DFT results

Formula; Space group; Case; Functional; Result
rhombohedral Sc₂TeSe; R3̄m, No. 166; V_Te⁰, simulation box of 28 atoms; HSE; density of states within about 0.4 eV of the Fermi level 0.486 states/eV per atom
tetragonal Ni₂InO₄; I4₁/amd, No. 141; S_O, 1 out of 16; r²SCAN-L; "density of states within about 0.4 eV of the Fermi level 0.334 states/eV per atom; spin polarisation near the Fermi level 98.58 %; net spin moment of the cell 12 μB; largest spin moment on one atom 1.497 μB"